First-principles data

When the reaction N2H4(g) → NH2* + NH2* (dissociative adsorption; NH2 goes to the Ga rest atom and NH2 to the Ga adatom) at an adatom and the nearest rest atom (bare Ga and bare Ga) on clean GaN(0001)-2×2 with Ga adatoms (1.05 nm² cell) is calculated with r2SCAN+rVV10, the TS bond distance N-Ga, shorter of the two bonds formed in the reaction is 2.03 Å, the distance between N and Ga at the transition state, the longer of two bonds the reaction forms is 2.05 Å, the R(N-N) in the transition-state geometry, bond broken is 1.78 Å and the lower bound on the imaginary mode frequency at the first-order saddle point is 781 cm-1.